Calculated properties

Calculations on boron-site silicon (Si_{B}) in beta-Y(BH4)3 with r2SCAN with HSE06 band edges yield a zero-phonon transition energy for hole capture by the q = 0 defect of 4.71 eV, a lattice relaxation energy for hole capture by the 0 charge state of 1.83 eV, an average phonon energy ⟨ħω⟩ for hole trapping at a defect of charge 0 of 106 meV, a lower limit of the Huang-Rhys parameter for hole capture at q = 0 of 17.3, a classical hole capture barrier from the configuration coordinate diagram (initial charge 0) of 1.13 eV and a free-to-bound emission peak (radiative hole capture, initial q = 0) of 2.88 eV. With r2SCAN+U, we obtain for the (100) surface plane of monoclinic LiCrSi2O6 in P2_1/c (terminated by half a layer of O, with O, Si, Si, O, 2 O and LiCr beneath, from the bulk band edges) an E_vac − E_VBM of 7.43 eV. Calculations on the (110) surface plane of tetragonal AgMg2InSe4 in I-42m (Mg2Se2-terminated, with AgInSe2 beneath, from the bulk band edges) with HSE06 hybrid DFT yield an EA of 4.26 eV. Calculations on P vacancy in K2LiAlP2 in Ibam with r2SCAN with HSE06 band edges yield a number of unpaired electrons per defect of charge +2 of 1, a number of unpaired electrons per defect of charge +1 of 0.00, a number of unpaired electrons per defect of charge 0 of 1 and a number of unpaired electrons per defect of charge -1 of 2.